Calculated properties

Compound & Symmetry & System & Method & Remark & A$_{iso}$(³¹P) [MHz] & ³¹P dipolar HFC A$_{dip}$ (A∥ = A$_{iso}$ + 2A_dip) [MHz] \\
\hline
zinc-blende GaP & F-43m & Si on Ga's site next to a vacancy of Ga, charge -1, spin 1/2, about C1 symmetry, nucleus: P with 3 Ga at 2.35 Å, with the most spin & PBEsol on HSE06 geometries & the isotropic part lacks core polarization; in a test radical the isotropic part was over 25% off the all-electron value & 379 & 150 \\